Q: What does LAK + Landauer transport give for S guest atoms at the symmetric (11-22)[1-100] tilt boundary of hcp Ru (solute in place of Ru, solute density per area 1.06 nm⁻²) (remark: the same calculation in r2SCAN missed its lab check on pure metals' clean boundaries; may not be converged)?
A: The segregation-induced change in GB specific resistance is 0.089 fΩ m², the Sharvin-corrected specific resistance is 0.482 fΩ m², the average reflection probability R is 44.8 % and the area-normalized Landauer conductance is 0.9293 ×10¹⁵ S/m².

Q: What does DFT-r2SCAN give for an In atom (bonded to 6 O; 2.34 Å from the defect) at interstitial H (charge -1; as a hydroxyl; nearest metals In at 2.3 Å, Ga at 2.5 Å, Ga at 2.6 Å, Ga at 2.7 Å and Zn at 3.0 Å) in amorphous phase of In-Ga-Zn-O with 2:3:1 cation stoichiometry (remark: such values missed their lab check, which had only other elements; a learned potential made the glass; metals trap two of the electrons, and in HSE06 such forms are almost never as stable as charge +1; includes a lasting rearrangement of the glass)?
A: The QCC C_Q for In-115 is 116 MHz and the quadrupole asymmetry parameter η is 0.85.

Q: What does r2SCAN+rVV10 give for a freestanding (0001)-oriented film of wurtzite ZnO (P63mc, 6 cation layers thick) (adsorption of OH⁻ at the positive polar face and H⁺ at the opposite face, each at an areal density of 1 per 36 Å², 2×2 cell) (remark: not checked against measurements; unsure, as the film's gap is nearly or fully closed in r2SCAN+rVV10; includes the effect of the field from its faces' net charge)?
A: The slab energy in excess of the bulk crystal and free H2O at 0 K, divided by the total area of both surfaces is 1.187 J m⁻² and the energy relative to bulk wurtzite (P63mc) and isolated H2O at 0 K is 223.1 meV per cation.

Task: estimate the ωB97X-D3(BJ) result for the reactant complex of the gas-phase ligand exchange InCl3 + Si(CH3)3(N(CH3)2) → In(N(CH3)2)Cl2 + SiCl(CH3)3 (singlet state).
Answer: S − ΣS(free reactants) at 298 K, 1 bar -194.5 J/(mol K) and q_Hirshfeld (first reactant fragment) -0.31 e

Q: What does DLPNO-CCSD(T)/CBS//B3LYP-D4 plus ωB97M-V/SMD solvation give for the aqueous oxidation of the Si-As bond of SiH2(OH)-AsH2 (a cluster model of arsenic-doped silicon) by ClO⁻ (3 further explicit waters, etchant at 1 mol/L, one-step oxidation) (remark: this method missed its lab check; the change with temperature is unreliable; only the oxidant's O transfer was searched, and its Cl transfer may be much faster)?
A: The log10(k_Eyring/s⁻¹) per bond at 80 °C with 1 mol/L etchant is 5.4.

Task: estimate the rev-vdW-DF2 result for an ordered monolayer of the phosphonic acid C8H19O3P (R-PO(OH)2 → RPO3H* + H*, R = octyl, H* on a surface anion) on bare tetragonal SrTiO3(001), SrO-ended (2.2 molecules per nm², 2 per cell) (remark: not checked against measurements; protons moved, so the layer isn't quite the equation's product; includes a rearrangement of the surface).
Answer: reaction energy per molecule relative to the uncoated surface and gas-phase molecules (negative = favorable) -3.91 eV and SAM formation energy per area vs the unfunctionalized surface and gas-phase precursor (favorable when negative) -8.6 eV/nm²

Task: estimate the ωB97M-V/SMD//B3LYP-D4 result for the 2nd TS of Sc-O scission in Sc2O3 wet etching (etchant H3PO4, water solvent, cluster model Sc(OH)F(H2O)-OSc(OH)2(H2O)) (3 further explicit waters, etchant at 1 mol/L, a path on which the metal first binds the new group; at this point: Sc-O forms).
Answer: bond order (Wiberg) of the Sc–O linkage to the departing fragment 0.45, intrinsic atomic orbital partial charge on the central scandium atom 1.39 e, q_IAO(leaving O) -0.81 e and WBI(Sc–O, forming) 0.07

Q: What does DFT-HSE06 give for O_i in the interfacial region of HfO2 on Si(001) (0.7 Å into the Si from interface 1, the upper (001) face of Si against HfO2, bonded to 2 Si at charge 0, bonded to 1 Hf + 2 Si at charge -2) (remark: one site in one model)?
A: The total spin magnetic moment (q = -1) is 1 μ_B, the d(O–Si), shortest bond of the O atom, q = -1 is 1.622 Å, the IAO charge on the oxygen atom (q = -1) is -0.89 e and the largest local magnetic moment by Hirshfeld analysis, on Si, charge state -1 is 0.43 μ_B.

Task: estimate the DFT-r2SCAN result for an O atom (bonded to 2 Ga and 1 Zn; 2.77 Å from the defect) at interstitial H (charge +1; as a hydroxyl; nearest metals Ga at 2.4 Å, In at 2.6 Å, Ga at 2.7 Å, Zn at 2.9 Å and Ga at 3.2 Å) in amorphous In-Ga-Zn oxide (In:Ga:Zn = 1:3:2) (remark: not checked against measurements; a learned potential made the glass; without the cell's charged background, about 0.2 eV higher per unit of positive charge; with the core hole its sign may differ).
Answer: initial-state contribution to the O 1s binding energy shift from the average over O atoms in the defect-free film 0.55 eV and O 1s binding energy shift without final-state effects, relative to the same atom in the absence of the defect 0.07 eV

Task: estimate the transition-state theory on rev-vdW-DF2//r2SCAN+rVV10 result for the reaction C3H7* → H* + C3H6(g) (β-hydride elimination; the group's β H atom goes to a surface Ge atom that is two bonds from its site) at the two atoms of one dimer (Ge-C3H7 and Ge-H) on otherwise clean Si(001)-2×1, with its top layer of Ge (2.36 nm² cell) (remark: not checked against measurements; a spin crossing wasn't calculated; a state with two lone dangling bonds may have a lower, spin-polarized form; the products lie above the transition state).
Answer: common logarithm of the barrier-crossing rate coefficient in s⁻¹ at 400 °C 2.6, common logarithm of the barrier-crossing rate coefficient in s⁻¹ at 600 °C 5.0, common logarithm of the barrier-crossing rate coefficient in s⁻¹ at 800 °C 6.5 and common logarithm of the barrier-crossing rate coefficient in s⁻¹ at 1000 °C 7.5

Task: estimate the RPBE//r2SCAN+rVV10 result for the ligand transfer F* + HCOOH → HCOO* + HF, which hands HCOO to a top In atom (originally bonded to 3 O and 3 F) on F-terminated bixbyite In2O3(111) (3.4 F nm⁻²) (1.78 nm² surface cell) (remark: not checked against measurements; the ligand ends on another atom).
Answer: net reaction energy including product desorption, relative to the separated reactants -0.03 eV

Q: What does PBEsol ΔSCF on r2SCAN+rVV10 geometries give for a Ti atom (bonded to 4 O, and to 2 O of the surface) of intact adsorbed Ti(OiPr)4 on hydroxylated monoclinic HfO2(-111), with 2.3 terminal OH and 2.3 bridging OH per nm² (coverage 0.57 per nm²) (remark: its lab check passed, but had no case like this; its calibration, in a metal, may not carry over; less sure for a transition metal in a compound)?
A: The Ti 2p3/2 core ionization energy (relative to the vacuum level of the surface with no adsorbate, calibrated using one experimental peak) is 462.19 eV.

Task: estimate the rev-vdW-DF2 result for the reaction Ir(acac)(CO)2* → Ir(acac)(CO)* + CO* on Ir(111) precovered with 2.5 acac per nm² (1.61 nm² cell, acac: acetylacetonate) (remark: this method missed its lab check on clean surfaces' barriers).
Answer: activation energy (Ea) relative to the adsorbed reactant state 0.16 eV, ETS − E(gas-phase reactant) -1.32 eV and transition-state energy relative to that on the clean surface, both referenced to the gas phase 1.25 eV

Q: What does harmonic transition-state theory on optB88-vdW//rev-vdW-DF2 give for the surface reaction O3(ads) → O2(ads) + O(ads) on Cp-covered Rh(211) (1.7 Cp nm⁻²) (surface cell area 1.78 nm²) (remark: the same calculation in rev-vdW-DF2 missed its lab check on clean surfaces' barriers; it may split as it lands; the search may have missed a lower arrangement of the layer; no saddle was found on the path)?
A: The log10 of the reverse reaction rate per site in s⁻¹ at unit coverages and 300 °C is -10.8.

Q: What does DFT-HSE06 give for interstitial H in amorphous In-Sn-O with an In/Sn atomic ratio of 5/1 (mean over the 4 sites having 1 In and 1 Sn as neighbours) (remark: a learned potential made the glass; not checked against measurements; in r2SCAN it would probably ionise first at most sites; a larger cell would probably lower r2SCAN's barrier at some sites)?
A: The lowest barrier for a single H hop between metal atoms, charge state -1 is 0.80 eV.

Q: What does RPBE on r2SCAN geometries give for an Hf atom inserted into amorphous Ta40W35Si25 (geometry-optimized from the largest cavities, site average) (remark: not checked against measurements; a learned potential made the glass)?
A: The E_sol vs. bulk Hf is 1.58 eV.